According to r2SCAN, MnCo5Ga6 (space group Immm) has a spin polarization of the current (negative for minority spin) of 0.00 %, an ωp,min over all directions of 1.50 eV, a maximum plasma frequency over all directions of 3.99 eV, a ρλ figure of merit of 24.2 10⁻¹⁶ Ω m², a minimum ρλ over the transport axes of 12.9 10⁻¹⁶ Ω m² and a (ρλ)_max (worst axis) of 60.3 10⁻¹⁶ Ω m².
At the r2SCAN+rVV10 level, Ga2SbAs (space group No. 122) shows a compression modulus of 64 GPa.
At the r2SCAN level, Sr7Sn3O2 (space group No. 65) shows a formation enthalpy of -1.4 eV per atom.
At the RPBE level, the (10-10) surface of Hf2Fe3Ir (space group P63/mmc) shows a non-dissociative H2O adsorption energy with the RPBE functional of -0.70 eV.
At the r2SCAN level, K2UOS3 (space group No. 71) shows a shear elastic modulus of 18 GPa and an E of 47 GPa.
According to r2SCAN+rVV10, SmBr3 (space group Cmcm) has an energy of exfoliation of 15.1 meV/Å^2 and an E_exf (no vdW term) of 2.93 meV/Å^2.
At the r2SCAN level, SrMgAsF (space group No. 129) shows a shear elastic modulus of 32 GPa and an E of 80 GPa.
According to r2SCAN, a MnFe4SiB2(1 0 3) slab (space group No. 140) has a γ_surf of 2.5 J m⁻².
At the r2SCAN+D4 level, YSe3 (space group Cmcm) shows a mean atomic volume of 23 A^3/atom.
At the r2SCAN+D4 level, 1T-ZrSe2 (space group P-3m1) shows a formation enthalpy of -1.6 eV per atom.
According to r2SCAN, an AuCu3-type UGe3(1 1 1) slab (space group No. 221) has a r²SCAN adsorption energy of H of 0.32 eV, a r²SCAN adsorption energy of S of -0.96 eV and a r2SCAN adsorption energy of H relative to that of S of 1.28 eV.
According to a calculation of effective masses (r2SCAN on HSE06's structure, without spin-orbit coupling), ZnAl2GeN4 (space group Pmn21) has a separation ΔE between the top valence band and the next lower band at the hole band edge of 0.06 eV.
In the lab, La2NiO4 (K2NiF4 type) shows a band gap of 4.0 eV (stoichiometric). At the HSE06 level, low-temperature tetragonal La2NiO4 shows a computed band gap of 3.6 eV.
At the r2SCAN+rVV10 level, MoGa31Sb24As8 (space group No. 8) shows a theoretical density of 5.57 g/cm3, a decomposition energy ΔEd (compound minus competing phases) of 55 meV per atom, an E_coh of 3.20 eV per atom and a D(EF) of 0.00 per eV per atom.
Experimentally, Bi2MoO6 (γ, Pca21) has an optical gap of 2.7 eV. According to HSE06, Bi2MoO6 (space group No. 64) has a computed band gap of 1.0 eV.
At the PBEsol level, a GaPb2Sb(2 1 1) slab (space group No. 122) shows a γ_surf of 0.4 J m⁻².